Simulation summary

We ran HSE06 on r2SCAN geometries on an O atom (bonded to 1 In, 1 Ga and 2 Zn; 2.94 Å from the defect) at an O vacancy holding one H (charge -1; as H on metal; the missing O was bonded to 1 Ga and 2 Zn; nearest metals Zn at 1.6 Å, Ga at 1.7 Å, Zn at 2.1 Å, Zn at 2.8 Å and Zn at 3.7 Å) in amorphous InGaZnO4 with a low mass density of 5.24 g cm⁻³ (remark: such values missed their lab check; a learned potential made the glass; it may ionize in a larger cell; metals trap two of the electrons, and in HSE06 such forms are almost never as stable as charge +1; the sign means little, as η is near 1) and found that its quadrupole coupling C_Q of ¹⁷O is 3.49 MHz.